Computed values

At the r2SCAN+rVV10 level, the reaction Si2H6 → SiH3* + SiH3* on bare Si0.5Ge0.5(100) in the p(2×2) buckled-dimer reconstruction (1.22 nm² supercell) (remark: one random arrangement of the alloy) shows a Si-Ge distance at the transition state (a bond that the reaction forms) of 2.56 Å, a Si-Si distance at the transition state (a bond that the reaction forms) of 2.45 Å, a Si-Si distance at the transition state (a bond that the reaction breaks) of 2.54 Å and a lower bound on the transition state's imaginary frequency of 139 cm-1.
According to r2SCAN+rVV10, the reaction SiCl4 → SiCl3* + Cl* on bare Ge(100), with buckled dimers (p(2×2)) (1.28 nm² cell) has a Si-Ge distance at the transition state (a bond that the reaction forms) of 3.00 Å, a Cl-Ge distance at the transition state (a bond that the reaction forms) of 2.64 Å, a Si-Cl distance at the transition state (a bond that the reaction breaks) of 2.13 Å and a lower bound on the transition state's imaginary frequency of 92 cm-1.